Calculated properties

With LC-ωPBE, we obtain for triclinic ordered PtI₀.₇₅Br₁.₂₅ (space group P1, triclinic) (remark: doubtful: it includes the strain energy of another functional's geometry) a ΔE_mix vs. P21/c PtI₂ and P21/c PtBr₂ of 12.77 meV atom⁻¹.